Relaxed structures from a DFT study of these cases:
- a 2-atom Pt cluster on Si(111), with one CH3 on each top Si atom
- a single Pt adatom on Si(111), with one CH3 on each top Si atom
- a 3-atom Pt cluster on Si(111), with one CH3 on each top Si atom
- a 4-atom Pt cluster on Si(111), with one CH3 on each top Si atom
- a 5-atom Pt cluster on Si(111), with one CH3 on each top Si atom
- a 6-atom Pt cluster on Si(111), with one CH3 on each top Si atom

They can include metastable forms and reference structures, such as a clean host or a free molecule. Learned potentials proposed many of the starting structures, and made any amorphous part.

A slab (C9H36Pt2Si54), relaxed in r2SCAN+rVV10 with the first 27 atoms held:
101
Lattice="11.531 0 0 -5.7655 9.9861 0 0 0 29.4" pbc="T T F"
H 1.919 1.111 2
H 5.762 1.111 2
H 9.606 1.111 2
H -0.003 4.44 2
H 3.841 4.44 2
H 7.684 4.44 2
H -1.925 7.769 2
H 1.919 7.769 2
H 5.762 7.769 2
Si 1.919 1.111 3.496
Si 5.762 1.111 3.496
Si 9.606 1.111 3.496
Si -0.003 4.44 3.496
Si 3.841 4.44 3.496
Si 7.684 4.44 3.496
Si -1.925 7.769 3.496
Si 1.919 7.769 3.496
Si 5.762 7.769 3.496
Si 3.841 0.002 4.28
Si 7.684 0.002 4.28
Si 11.528 0.002 4.28
Si 1.919 3.33 4.28
Si 5.762 3.33 4.28
Si 9.606 3.33 4.28
Si -0.003 6.659 4.28
Si 3.841 6.659 4.28
Si 7.684 6.659 4.28
Si 3.839 0.001 6.616
Si 7.689 0.003 6.629
Si 11.523 0 6.627
Si 1.902 3.337 6.633
Si 5.776 3.333 6.627
Si 9.609 3.326 6.629
Si -3.83 6.656 6.622
Si -0.012 6.657 6.621
Si 3.836 6.654 6.656
Si -0.011 2.213 7.428
Si 3.838 2.229 7.365
Si 7.691 2.219 7.42
Si -1.915 5.537 7.425
Si 5.788 5.549 7.409
Si 1.892 5.551 7.438
Si -3.848 8.876 7.392
Si -0.004 8.881 7.392
Si 3.843 8.881 7.431
Si 3.778 2.125 9.694
Si -3.835 8.858 9.732
Si -0.054 8.941 9.728
Si -0.036 2.17 9.784
Si 7.677 2.217 9.769
Si -1.857 5.532 9.778
Si 5.964 5.512 9.758
Si 1.664 5.633 9.789
Si 3.824 8.905 9.79
Pt 3.765 6.476 10.325
Si 5.726 1.139 10.531
Si -1.918 7.76 10.543
Si 1.882 1.067 10.556
Si 9.57 1.098 10.607
Si 4.197 4.175 10.604
Si -0.029 4.349 10.645
Si 7.803 4.415 10.602
Si 5.843 7.805 10.649
Si 1.758 7.854 10.65
C 1.952 1.16 12.446
C 5.692 1.183 12.43
C -1.926 7.752 12.444
C 9.533 1.121 12.506
C -0.045 4.378 12.538
C 7.686 4.453 12.494
C 5.912 7.898 12.547
Pt 3.536 4.862 12.587
C 1.688 7.912 12.553
H 5.095 0.365 12.837
H 2.915 0.815 12.822
H 6.699 1.102 12.841
H 5.256 2.124 12.772
H 1.84 2.201 12.757
H 6.977 3.702 12.843
H 7.318 5.425 12.827
H -2.59 6.972 12.82
H -0.927 7.56 12.835
H -2.268 8.707 12.846
H 8.896 0.32 12.886
H 1.168 0.561 12.91
H 10.532 0.99 12.925
H 9.135 2.068 12.872
H 0.994 4.339 12.893
H -0.506 5.292 12.916
H 1.243 6.989 12.933
H -4.602 8.027 12.919
H 5.309 8.736 12.901
H 1.114 8.759 12.929
H -0.582 3.522 12.951
H 8.654 4.273 12.964
H 5.484 6.983 12.968
H 2.703 7.964 12.954
C 4.006 3.915 14.297
H 3.604 2.902 14.353
H 5.082 3.898 14.49
H 3.52 4.531 15.07

A slab (C9H36Pt3Si54), relaxed in r2SCAN+rVV10 with the first 27 atoms held:
102
Lattice="11.531 0 0 -5.7655 9.9861 0 0 0 29.4" pbc="T T F"
H 1.919 1.111 2
H 5.762 1.111 2
H 9.606 1.111 2
H -0.003 4.44 2
H 3.841 4.44 2
H 7.684 4.44 2
H -1.925 7.769 2
H 1.919 7.769 2
H 5.762 7.769 2
Si 1.919 1.111 3.496
Si 5.762 1.111 3.496
Si 9.606 1.111 3.496
Si -0.003 4.44 3.496
Si 3.841 4.44 3.496
Si 7.684 4.44 3.496
Si -1.925 7.769 3.496
Si 1.919 7.769 3.496
Si 5.762 7.769 3.496
Si 3.841 0.002 4.28
Si 7.684 0.002 4.28
Si 11.528 0.002 4.28
Si 1.919 3.33 4.28
Si 5.762 3.33 4.28
Si 9.606 3.33 4.28
Si -0.003 6.659 4.28
Si 3.841 6.659 4.28
Si 7.684 6.659 4.28
Si 11.515 0.013 6.637
Si -1.918 3.334 6.624
Si 5.778 3.288 6.601
Si 1.924 3.353 6.641
Si -3.827 6.684 6.624
Si 3.821 6.664 6.636
Si -1.952 9.953 6.621
Si 1.9 9.956 6.609
Si 0.032 6.633 6.665
Si 3.842 2.197 7.338
Si 5.772 5.527 7.265
Si 0.004 2.237 7.418
Si 7.703 2.183 7.357
Si -1.922 5.55 7.425
Si -0.027 8.864 7.412
Si 3.826 8.887 7.417
Si -3.883 8.891 7.48
Si 1.964 5.537 7.566
Si 5.901 5.75 9.559
Si 3.878 2.198 9.657
Si 7.699 2.183 9.683
Si -0.001 2.287 9.765
Si -1.9 5.607 9.781
Si -0.066 8.918 9.753
Si 3.779 8.935 9.765
Si -3.885 8.973 9.866
Si 1.929 5.636 10.011
Si 7.716 4.399 10.346
Si 4.207 4.365 10.406
Si 5.766 1.139 10.526
Si 9.618 1.155 10.537
Si 1.942 1.239 10.572
Si -0.029 4.476 10.626
Si -1.974 7.814 10.593
Si 1.842 7.899 10.615
Si 5.686 7.854 10.559
Pt 6.095 4.767 11.88
Pt 3.125 5.296 12.115
C 5.65 1.218 12.42
C 9.547 1.206 12.429
C 2.073 1.472 12.449
C -0.256 4.409 12.514
C -2.022 7.691 12.483
C 1.684 8.129 12.499
H 2.351 2.514 12.648
Pt 5.048 7.154 12.6
H 5.147 2.139 12.72
H 1.151 9.052 12.724
H 5.092 0.366 12.81
H 8.828 0.481 12.813
H 9.259 2.199 12.777
H -1.311 4.257 12.757
H -2.882 7.078 12.769
H 2.849 0.837 12.879
H 10.52 0.96 12.856
H 6.639 1.223 12.88
H -1.119 7.228 12.88
H 1.123 7.308 12.949
H 1.136 1.254 12.96
H 0.322 3.603 12.966
H 0.058 5.346 12.978
H 2.67 8.159 12.974
H -2.14 8.668 12.954
H -4.546 8.957 13.068
C 6.175 8.488 13.625
H 7.363 3.332 13.745
C 6.777 4.25 13.759
H 5.519 9.268 14.025
H 7.398 5.072 14.126
C 3.353 5.38 14.174
H 5.918 4.128 14.421
H 2.392 5.758 14.543
H 6.611 7.92 14.457
H 3.528 4.376 14.567
H 4.14 6.034 14.579

A slab (C9H36Pt3Si54), relaxed in r2SCAN+rVV10 with the first 27 atoms held:
102
Lattice="11.531 0 0 -5.7655 9.9861 0 0 0 29.4" pbc="T T F"
H 1.919 1.111 2
H 5.762 1.111 2
H 9.606 1.111 2
H -0.003 4.44 2
H 3.841 4.44 2
H 7.684 4.44 2
H -1.925 7.769 2
H 1.919 7.769 2
H 5.762 7.769 2
Si 1.919 1.111 3.496
Si 5.762 1.111 3.496
Si 9.606 1.111 3.496
Si -0.003 4.44 3.496
Si 3.841 4.44 3.496
Si 7.684 4.44 3.496
Si -1.925 7.769 3.496
Si 1.919 7.769 3.496
Si 5.762 7.769 3.496
Si 3.841 0.002 4.28
Si 7.684 0.002 4.28
Si 11.528 0.002 4.28
Si 1.919 3.33 4.28
Si 5.762 3.33 4.28
Si 9.606 3.33 4.28
Si -0.003 6.659 4.28
Si 3.841 6.659 4.28
Si 7.684 6.659 4.28
Si 3.825 0.013 6.63
Si 11.509 0.008 6.636
Si 1.894 3.317 6.636
Si 5.773 3.32 6.635
Si 9.603 3.311 6.636
Si -0.003 6.644 6.628
Si -3.812 6.677 6.598
Si 3.839 6.677 6.634
Si 1.908 9.983 6.627
Si 7.685 2.201 7.431
Si -1.929 5.529 7.411
Si 5.801 5.572 7.366
Si -3.865 8.882 7.408
Si -0.02 8.871 7.392
Si 3.823 8.892 7.433
Si -0.017 2.212 7.457
Si 3.824 2.239 7.468
Si 1.925 5.532 7.454
Si 3.909 4.48 9.004
Si 6.053 5.727 9.705
Si -0.078 8.833 9.733
Si 7.677 2.117 9.802
Si -0.067 2.178 9.825
Si -1.928 5.513 9.765
Si 1.709 5.505 9.831
Si -3.874 8.874 9.76
Si 3.749 8.944 9.805
Si 3.691 2.067 9.852
Pt 5.747 3.385 10.291
Pt 3.887 6.633 10.287
Si -1.979 7.728 10.554
Si 5.704 0.969 10.727
Si 1.798 1.054 10.7
Si 9.568 1.105 10.688
Si -0.092 4.352 10.703
Si 1.759 7.776 10.724
Si 7.807 4.448 10.779
Si 5.804 7.924 10.783
Pt 3.047 4.003 11.144
C -1.977 7.727 12.454
C 1.749 0.943 12.592
C 5.648 0.9 12.626
C 9.516 1.076 12.583
C -0.205 4.368 12.592
C 1.689 7.756 12.621
C 7.766 4.532 12.674
C 5.893 7.812 12.675
H -1.328 6.94 12.839
H -2.983 7.552 12.835
H -1.629 8.681 12.85
H 0.729 0.779 12.94
H 8.487 0.956 12.925
H -1.237 4.337 12.938
H 6.105 0 13.034
H 2.371 0.125 12.956
H 10.102 0.243 12.975
H 4.611 0.952 12.964
H 6.161 1.772 13.038
H 2.116 1.877 13.016
H 9.914 1.999 13.006
H 0.333 3.511 12.997
H 6.722 4.582 12.994
H 0.273 5.265 12.988
H 2.173 6.839 12.969
H 6.309 6.844 12.959
H 0.673 7.784 13.011
H 2.241 8.603 13.034
H 8.187 3.615 13.09
H 8.309 5.381 13.089
H 4.881 7.858 13.082
H 6.493 8.597 13.13
C 3.274 4.103 13.254
H 3.761 5.051 13.514
H 3.929 3.301 13.615
H 2.342 4.05 13.824

A slab (C9H36Pt4Si54), relaxed in r2SCAN+rVV10 with the first 27 atoms held:
103
Lattice="11.531 0 0 -5.7655 9.9861 0 0 0 29.4" pbc="T T F"
H 1.919 1.111 2
H 5.762 1.111 2
H 9.606 1.111 2
H -0.003 4.44 2
H 3.841 4.44 2
H 7.684 4.44 2
H -1.925 7.769 2
H 1.919 7.769 2
H 5.762 7.769 2
Si 1.919 1.111 3.496
Si 5.762 1.111 3.496
Si 9.606 1.111 3.496
Si -0.003 4.44 3.496
Si 3.841 4.44 3.496
Si 7.684 4.44 3.496
Si -1.925 7.769 3.496
Si 1.919 7.769 3.496
Si 5.762 7.769 3.496
Si 3.841 0.002 4.28
Si 7.684 0.002 4.28
Si 11.528 0.002 4.28
Si 1.919 3.33 4.28
Si 5.762 3.33 4.28
Si 9.606 3.33 4.28
Si -0.003 6.659 4.28
Si 3.841 6.659 4.28
Si 7.684 6.659 4.28
Si 7.683 0 6.619
Si 1.941 3.323 6.636
Si 5.793 3.337 6.617
Si -1.905 3.356 6.627
Si 3.842 6.65 6.629
Si -3.842 6.663 6.645
Si 0.008 6.655 6.634
Si -1.939 9.967 6.626
Si 5.748 9.982 6.621
Si 0.005 2.215 7.384
Si 3.888 2.201 7.372
Si 7.713 2.223 7.377
Si 1.927 5.542 7.435
Si 5.763 5.545 7.42
Si -3.876 8.886 7.441
Si -0.008 8.881 7.4
Si 3.829 8.869 7.403
Si -1.91 5.57 7.456
Si -0.059 2.229 9.728
Si 3.728 2.224 9.711
Si 7.71 2.242 9.709
Si -0.063 8.912 9.743
Si 3.796 8.868 9.745
Si 5.714 5.518 9.772
Si -1.951 5.6 9.828
Si 1.836 5.594 9.802
Si -3.941 8.866 9.809
Si 1.838 1.12 10.543
Si 5.807 1.149 10.518
Si 9.591 1.096 10.524
Si 3.744 4.445 10.533
Si 7.666 4.441 10.541
Si -0.044 4.418 10.574
Si 5.674 7.718 10.567
Si -1.983 7.841 10.58
Si 1.856 7.816 10.556
Pt 4.762 2.853 11.966
C 9.71 1.074 12.416
C 7.874 4.342 12.418
C 1.851 7.76 12.442
H 7.211 0.795 12.489
C 6.128 0.902 12.458
C 5.526 7.545 12.452
C -2.036 8.118 12.456
Pt 2.278 1.866 12.648
H 8.911 4.069 12.617
H -2.282 9.173 12.617
H 10.764 0.982 12.678
Pt 0.471 3.844 12.692
H 4.865 6.698 12.669
H 0.971 7.213 12.784
H 2.72 7.207 12.804
H -0.136 9.969 12.755
H 9.18 0.23 12.861
H 9.342 1.998 12.864
H 7.226 3.593 12.871
H 7.679 5.3 12.906
H 6.49 7.34 12.921
H -2.816 7.523 12.934
H 5.096 8.429 12.922
H 1.85 8.745 12.905
H -1.092 7.899 12.953
Pt 3.003 4.504 13.074
H -1.338 5.782 13.064
H 5.924 1.63 13.27
H -4.771 9.595 13.281
C 4.752 3.94 13.746
C -0.648 5.203 13.671
C 1.359 0.49 13.801
H 5.553 4.678 13.809
H 0.026 5.875 14.208
H 2.379 5.32 14.276
H 0.548 0.943 14.375
H -1.225 4.616 14.399
H 2.163 0.186 14.487
H 4.704 3.297 14.63

A slab (C9H36Pt4Si54), relaxed in r2SCAN+rVV10 with the first 27 atoms held:
103
Lattice="11.531 0 0 -5.7655 9.9861 0 0 0 29.4" pbc="T T F"
H 1.919 1.111 2
H 5.762 1.111 2
H 9.606 1.111 2
H -0.003 4.44 2
H 3.841 4.44 2
H 7.684 4.44 2
H -1.925 7.769 2
H 1.919 7.769 2
H 5.762 7.769 2
Si 1.919 1.111 3.496
Si 5.762 1.111 3.496
Si 9.606 1.111 3.496
Si -0.003 4.44 3.496
Si 3.841 4.44 3.496
Si 7.684 4.44 3.496
Si -1.925 7.769 3.496
Si 1.919 7.769 3.496
Si 5.762 7.769 3.496
Si 3.841 0.002 4.28
Si 7.684 0.002 4.28
Si 11.528 0.002 4.28
Si 1.919 3.33 4.28
Si 5.762 3.33 4.28
Si 9.606 3.33 4.28
Si -0.003 6.659 4.28
Si 3.841 6.659 4.28
Si 7.684 6.659 4.28
Si 0.003 0.004 6.635
Si 5.753 3.306 6.616
Si 9.603 3.316 6.635
Si -3.78 6.683 6.593
Si -0.044 6.663 6.618
Si 3.84 6.703 6.616
Si 1.909 9.968 6.63
Si 3.836 0.035 6.67
Si 1.931 3.364 6.654
Si 5.809 5.572 7.177
Si 0.013 2.227 7.404
Si 7.672 2.199 7.396
Si 1.901 5.62 7.386
Si -3.849 8.876 7.438
Si -0.015 8.861 7.428
Si 3.839 2.258 7.543
Si -1.93 5.515 7.474
Si 3.842 8.906 7.454
Si 5.85 5.538 9.451
Si 7.648 2.13 9.737
Si 0.022 2.182 9.744
Si 1.821 5.439 9.703
Si -0.001 8.697 9.778
Si -3.866 8.785 9.798
Si 3.852 8.941 9.828
Si -1.964 5.451 9.863
Si 3.878 2.005 9.968
Si 3.894 4.454 9.995
Si 9.621 1.171 10.548
Si 7.568 4.359 10.487
Si 5.708 7.638 10.487
Si 5.832 0.899 10.614
Si 1.861 0.994 10.606
Si -0.017 4.35 10.586
Si -1.955 7.676 10.605
Si 1.974 7.898 10.752
Pt 3.242 6.111 11.481
Pt 4.093 3.383 11.996
C 9.535 1.436 12.423
C 1.722 0.899 12.495
C 5.849 0.861 12.52
Pt 6.578 4.194 12.51
C 0.243 4.381 12.463
Pt 5.662 6.646 12.529
C -2.037 7.753 12.498
H 9.287 2.486 12.585
H 1.273 4.073 12.667
C 1.757 8.02 12.681
H 0.912 0.215 12.754
H 0.131 5.397 12.85
H -3.061 7.526 12.814
H 2.637 0.506 12.939
H 8.744 0.845 12.885
H 4.836 0.993 12.906
H 10.475 1.222 12.931
H 6.455 1.681 12.919
H 1.514 1.872 12.943
H 0.7 7.92 12.927
H -1.776 8.747 12.863
H 0.467 9.913 12.914
H -0.441 3.726 13.001
H -2.395 4.909 13.009
H -1.374 7.027 12.971
H 4.517 9.03 12.985
H 2.149 8.958 13.068
H 2.279 7.227 13.243
C 8.251 4.644 13.586
C 5.029 8.262 13.562
C 4.171 3.722 14.047
H 5.901 8.702 14.058
H 8.47 3.756 14.191
H 3.559 4.577 14.341
H 8.015 5.481 14.252
H 4.34 7.884 14.327
H 3.741 2.806 14.473
H 5.165 3.85 14.508

A slab (C9H36Pt5Si54), relaxed in r2SCAN+rVV10 with the first 27 atoms held:
104
Lattice="11.531 0 0 -5.7655 9.9861 0 0 0 29.4" pbc="T T F"
H 1.919 1.111 2
H 5.762 1.111 2
H 9.606 1.111 2
H -0.003 4.44 2
H 3.841 4.44 2
H 7.684 4.44 2
H -1.925 7.769 2
H 1.919 7.769 2
H 5.762 7.769 2
Si 1.919 1.111 3.496
Si 5.762 1.111 3.496
Si 9.606 1.111 3.496
Si -0.003 4.44 3.496
Si 3.841 4.44 3.496
Si 7.684 4.44 3.496
Si -1.925 7.769 3.496
Si 1.919 7.769 3.496
Si 5.762 7.769 3.496
Si 3.841 0.002 4.28
Si 7.684 0.002 4.28
Si 11.528 0.002 4.28
Si 1.919 3.33 4.28
Si 5.762 3.33 4.28
Si 9.606 3.33 4.28
Si -0.003 6.659 4.28
Si 3.841 6.659 4.28
Si 7.684 6.659 4.28
Si 1.911 3.31 6.598
Si 5.806 3.379 6.616
Si 9.574 3.354 6.596
Si -0.043 6.684 6.623
Si -5.744 9.953 6.628
Si -1.888 9.954 6.627
Si 1.939 9.982 6.64
Si 3.842 6.642 6.652
Si 7.617 6.681 6.697
Si 3.891 2.222 7.231
Si -0.045 2.21 7.272
Si 1.869 5.537 7.318
Si 7.693 2.221 7.414
Si -1.963 5.565 7.394
Si 3.859 8.864 7.43
Si -3.806 8.917 7.529
Si 0.038 8.877 7.489
Si 5.705 5.533 7.605
Si 3.975 2.134 9.51
Si -0.093 2.183 9.574
Si 1.889 5.545 9.652
Si -1.988 5.566 9.735
Si 7.714 2.222 9.76
Si 3.918 8.855 9.785
Si 0.087 8.844 9.88
Si -3.77 8.867 9.944
Si 5.737 5.546 10.066
Si 1.943 1.341 10.271
Si -0.109 4.362 10.372
Si 9.62 1.085 10.535
Si 5.807 1.117 10.551
Si 3.419 4.08 10.609
Si 7.714 4.417 10.625
Si -1.838 7.728 10.637
Si 2.042 7.7 10.596
Si 5.822 7.805 10.68
Pt 2.526 0.147 12.106
Pt 2.085 2.776 12.086
Pt 1.09 5.129 12.128
Pt 4.53 5.267 12.125
C 9.838 1.187 12.41
C 5.79 1.45 12.411
C 7.977 4.42 12.51
C -1.747 7.484 12.523
H 5.421 2.469 12.58
C 5.861 8.085 12.565
H 10.864 0.912 12.671
H 9.038 4.303 12.749
H -1.145 6.588 12.71
Pt 2.676 7.123 12.7
H 6.798 1.366 12.825
H 9.659 2.201 12.77
H -5.134 9.027 12.765
H 9.156 0.506 12.923
H 5.126 0.771 12.943
H 7.648 5.372 12.93
H 7.417 3.625 13.003
H -2.728 7.327 12.976
H 4.853 8.174 12.991
H -1.255 8.317 13.025
H 0.86 9.08 13.046
H 6.382 7.285 13.094
C 1.522 8.488 13.673
C 2.749 0.581 14.101
H -0.143 3.891 14.125
C 0.516 4.758 14.069
C 4.257 5.486 14.201
H 2.197 9.162 14.213
H 3.405 1.424 14.322
H -0.002 5.646 14.439
H 0.919 7.93 14.397
H -2.566 9.651 14.509
H 1.779 0.741 14.577
H 3.899 4.537 14.605
H 5.253 5.704 14.604
H 3.591 6.271 14.613
H 1.406 4.582 14.678

A slab (C9H36Pt5Si54), relaxed in r2SCAN+rVV10 with the first 27 atoms held:
104
Lattice="11.531 0 0 -5.7655 9.9861 0 0 0 29.4" pbc="T T F"
H 1.919 1.111 2
H 5.762 1.111 2
H 9.606 1.111 2
H -0.003 4.44 2
H 3.841 4.44 2
H 7.684 4.44 2
H -1.925 7.769 2
H 1.919 7.769 2
H 5.762 7.769 2
Si 1.919 1.111 3.496
Si 5.762 1.111 3.496
Si 9.606 1.111 3.496
Si -0.003 4.44 3.496
Si 3.841 4.44 3.496
Si 7.684 4.44 3.496
Si -1.925 7.769 3.496
Si 1.919 7.769 3.496
Si 5.762 7.769 3.496
Si 3.841 0.002 4.28
Si 7.684 0.002 4.28
Si 11.528 0.002 4.28
Si 1.919 3.33 4.28
Si 5.762 3.33 4.28
Si 9.606 3.33 4.28
Si -0.003 6.659 4.28
Si 3.841 6.659 4.28
Si 7.684 6.659 4.28
Si 11.503 0.002 6.645
Si -1.901 3.329 6.617
Si 1.922 3.355 6.636
Si 5.764 3.372 6.641
Si -0.012 6.632 6.618
Si -3.847 6.664 6.63
Si -1.978 9.96 6.604
Si 1.926 9.976 6.622
Si 3.841 6.719 6.669
Si 3.846 2.194 7.332
Si -0.048 8.855 7.344
Si 0.019 2.221 7.422
Si 7.697 2.231 7.35
Si -1.935 5.532 7.418
Si 1.931 5.587 7.44
Si 5.77 5.601 7.462
Si -3.888 8.864 7.456
Si 3.839 8.925 7.557
Si 1.992 9.846 9.459
Si 3.887 2.009 9.651
Si 7.944 2.204 9.699
Si -0.102 8.72 9.692
Si 0.14 2.212 9.766
Si -1.878 5.45 9.773
Si 1.873 5.598 9.794
Si 5.822 5.604 9.826
Si -3.849 8.807 9.818
Pt 3.949 8.781 9.982
Pt 5.95 3.14 10.444
Si 3.734 4.204 10.472
Si 2 1.045 10.61
Si 0.057 4.397 10.614
Si -1.965 7.652 10.604
Si 9.828 1.085 10.651
Si 7.743 4.668 10.845
Si 5.886 0.818 10.913
Si 1.919 7.745 10.889
Si 5.875 7.927 11.048
Pt 3.973 6.409 11.26
C 9.561 1.232 12.519
C 1.931 1.269 12.48
C 0.177 4.418 12.505
C -1.919 7.778 12.486
H 8.517 0.99 12.744
H 2.198 2.3 12.723
Pt 4.357 4.222 12.733
C 7.971 4.697 12.714
C 1.327 8.065 12.654
H 0.498 8.764 12.706
H 1.229 4.343 12.797
H -1.763 8.819 12.781
H 0.924 1.069 12.853
Pt 5.397 1.811 12.862
H 9.763 2.232 12.898
H -0.224 5.343 12.917
H -1.113 7.186 12.913
H -2.857 7.435 12.912
C 6.309 8.148 12.88
H 2.645 0.628 12.997
H -0.357 3.587 12.964
H -2.7 5.275 13.047
H 10.196 0.522 13.054
H 8.074 3.663 13.051
H 1.038 7.132 13.138
H -4.415 8.85 13.062
H 7.056 5.078 13.18
H 2.169 8.481 13.21
C 3.678 5.991 13.334
H 6.565 7.191 13.337
H 5.406 8.507 13.378
H 2.654 6.029 13.698
H 4.383 3.048 13.932
H 4.351 6.574 13.964
H 0.112 9.767 14.464
C 5.291 0.695 14.571
H 4.252 0.448 14.804
H 5.703 1.299 15.383

A slab (C9H36Pt6Si54), relaxed in r2SCAN+rVV10 with the first 27 atoms held:
105
Lattice="11.531 0 0 -5.7655 9.9861 0 0 0 29.4" pbc="T T F"
H 1.919 1.111 2
H 5.762 1.111 2
H 9.606 1.111 2
H -0.003 4.44 2
H 3.841 4.44 2
H 7.684 4.44 2
H -1.925 7.769 2
H 1.919 7.769 2
H 5.762 7.769 2
Si 1.919 1.111 3.496
Si 5.762 1.111 3.496
Si 9.606 1.111 3.496
Si -0.003 4.44 3.496
Si 3.841 4.44 3.496
Si 7.684 4.44 3.496
Si -1.925 7.769 3.496
Si 1.919 7.769 3.496
Si 5.762 7.769 3.496
Si 3.841 0.002 4.28
Si 7.684 0.002 4.28
Si 11.528 0.002 4.28
Si 1.919 3.33 4.28
Si 5.762 3.33 4.28
Si 9.606 3.33 4.28
Si -0.003 6.659 4.28
Si 3.841 6.659 4.28
Si 7.684 6.659 4.28
Si -1.853 3.315 6.61
Si 1.892 3.384 6.635
Si 5.807 3.352 6.6
Si 7.689 6.621 6.598
Si -1.922 9.953 6.615
Si 1.913 9.979 6.65
Si 5.751 9.966 6.65
Si 0.003 6.7 6.665
Si 3.844 6.687 6.653
Si 3.851 2.231 7.181
Si 7.74 2.238 7.344
Si -1.919 5.527 7.385
Si 5.763 5.554 7.411
Si -3.849 8.827 7.352
Si 0.036 2.183 7.486
Si 1.927 5.614 7.505
Si -0.008 8.914 7.538
Si 3.818 8.89 7.504
Si 3.653 2.286 9.438
Si 7.837 2.238 9.656
Si -2.019 5.453 9.715
Si -3.868 8.703 9.666
Si 5.687 5.557 9.754
Si -0.061 2.241 9.864
Si 1.752 5.57 9.872
Si -0.059 8.749 9.937
Si 3.779 8.885 9.89
Si 2.059 0.903 10.391
Pt 5.762 2.73 10.445
Si 3.754 4.363 10.445
Si -0.133 4.428 10.613
Si -2.009 7.61 10.577
Si 5.718 7.761 10.593
Si 9.574 1.098 10.668
Si 7.599 4.462 10.666
Si 1.933 7.972 11.071
Si 5.087 0.693 11.237
Pt 0.509 1.261 12.026
Pt 2.839 5.969 12.031
Pt 3.105 0.901 12.426
C 9.257 1.361 12.537
C -0.129 4.537 12.504
C -2.051 7.583 12.472
C 5.915 7.787 12.474
Pt 3.935 3.446 12.61
C 7.693 4.563 12.552
H 1.225 9.923 12.583
H 8.191 1.573 12.67
C 1.541 8.88 12.71
H 0.142 5.547 12.815
H 6.315 6.841 12.838
H -3.067 7.468 12.844
H -4.947 8.599 12.759
H 9.802 2.219 12.937
H 0.629 3.857 12.898
H -1.099 4.284 12.936
H 6.673 4.548 12.943
H 8.214 5.451 12.9
H -1.443 6.769 12.864
H -1.67 8.527 12.874
H 8.191 3.685 12.956
H 4.949 7.952 12.952
H 9.507 0.491 13.139
H 2.944 6.999 13.228
H 0.722 8.338 13.19
H 2.388 8.862 13.394
Pt 5.416 1.437 13.457
C 3.886 5.144 13.611
H 4.821 5.658 13.831
C 0.58 1.007 14.087
H -0.074 0.178 14.368
H 1.567 0.822 14.523
H 0.2 1.942 14.512
H 3.301 4.996 14.526
H 6.843 3.164 14.935
H 7.539 1.522 15.018
C 6.61 2.1 14.984
H 6.04 1.901 15.9

A slab (C9H36Pt6Si54), relaxed in r2SCAN+rVV10 with the first 27 atoms held:
105
Lattice="11.531 0 0 -5.7655 9.9861 0 0 0 29.4" pbc="T T F"
H 1.919 1.111 2
H 5.762 1.111 2
H 9.606 1.111 2
H -0.003 4.44 2
H 3.841 4.44 2
H 7.684 4.44 2
H -1.925 7.769 2
H 1.919 7.769 2
H 5.762 7.769 2
Si 1.919 1.111 3.496
Si 5.762 1.111 3.496
Si 9.606 1.111 3.496
Si -0.003 4.44 3.496
Si 3.841 4.44 3.496
Si 7.684 4.44 3.496
Si -1.925 7.769 3.496
Si 1.919 7.769 3.496
Si 5.762 7.769 3.496
Si 3.841 0.002 4.28
Si 7.684 0.002 4.28
Si 11.528 0.002 4.28
Si 1.919 3.33 4.28
Si 5.762 3.33 4.28
Si 9.606 3.33 4.28
Si -0.003 6.659 4.28
Si 3.841 6.659 4.28
Si 7.684 6.659 4.28
Si 3.813 0.05 6.613
Si 1.939 3.312 6.634
Si 5.782 3.332 6.644
Si 9.611 3.32 6.634
Si -0.021 6.657 6.596
Si 3.874 6.652 6.636
Si 7.67 6.669 6.615
Si 5.706 9.966 6.646
Si 7.697 0.01 6.65
Si 1.914 5.566 7.31
Si -0.035 8.882 7.299
Si 0.008 2.211 7.409
Si -1.95 5.551 7.383
Si -3.862 8.895 7.373
Si 3.872 2.244 7.486
Si 7.697 2.231 7.46
Si 5.797 5.536 7.468
Si 3.796 8.833 7.527
Si 1.986 5.461 9.624
Si -0.266 9.037 9.594
Si 0.007 2.103 9.749
Si -1.811 5.728 9.708
Si -3.887 8.931 9.701
Si 7.728 2.176 9.818
Si 5.903 5.508 9.831
Si 3.876 2.238 9.872
Si 3.876 8.797 9.927
Pt 0.267 6.956 10.391
Si 9.629 1.049 10.646
Si 1.955 1.113 10.592
Si 5.815 1.088 10.551
Si 0.162 4.275 10.596
Si 3.875 4.488 10.586
Si 5.848 7.73 10.604
Si -2.079 7.835 10.662
Si 7.525 4.182 11.034
Si 2.413 7.487 11.348
Pt -1.821 4.659 11.764
Pt 0.753 9.26 11.945
C 9.745 1.109 12.532
C 1.969 1.192 12.48
H 5.711 3.27 12.549
C 5.837 7.763 12.497
C -2.357 7.903 12.527
Pt 3.196 5.372 12.558
C 6.573 3.929 12.655
Pt 0.658 4.965 12.726
H 2.978 0.999 12.85
H 10.79 1.121 12.845
H 1.681 2.202 12.79
H -2.941 7.028 12.814
H 4.873 7.379 12.848
H -2.896 8.803 12.815
H 1.292 0.479 12.948
H 9.283 2.023 12.91
H 6.619 7.145 12.93
H 5.94 8.778 12.883
H 9.248 0.244 12.979
H 6.205 4.896 13.006
H -1.413 7.862 13.067
H 0.532 8.072 13.196
H 7.057 1.49 13.386
H 7.24 3.529 13.419
H 3.888 2.939 13.514
C 6.532 0.564 13.588
C -1.143 4.781 13.687
Pt 2.003 7.483 13.7
H 5.5 0.79 13.867
C 3.593 3.885 13.962
H -1.381 5.707 14.213
H -1.167 3.9 14.332
H 7.019 0.052 14.422
H 2.716 3.728 14.592
H 4.411 4.28 14.571
H 4.139 6.877 15.223
C 3.055 6.816 15.34
H 2.791 5.824 15.703
H 2.757 7.564 16.09
